dimerized silicon (100)-(2×1) with one Si–H bond per dimer atom, reaction Si-H* + InEt3 → Si-InEt2* + C2H6 (ligand exchange on a hydrogen-ended surface), in-plane supercell area of 1.18 nm² by r2SCAN+rVV10 => post-reaction bond distance R(In-Si) of the newly formed bond 2.60 Å